{"formula": "HfNbAg", "sg": "P4/nmm, No. 129", "xc": "SCAN", "average volume per atom [Å^3/atom]": 18.5}
{"formula": "KNa2P", "sg": "Pmmn, No. 59", "case": "(001) in-plane biaxial strain of -0.75%", "xc": "r2SCAN", "ΔE vs. the undeformed cell [meV/atom]": 0.332, "average in-plane stress (tensile positive) [GPa]": -0.255}
{"formula": "Ba4MnZn3Ge4", "sg": "I-42m, No. 121", "xc": "PBEsol", "wavenumber of the lowest-lying optical phonon at the Brillouin zone centre (negative if imaginary) [cm^-1]": 62.44}
{"formula": "LuScHfC2", "sg": "Imm2, No. 44", "xc": "GAM", "average volume per atom [Å^3/atom]": 16.2}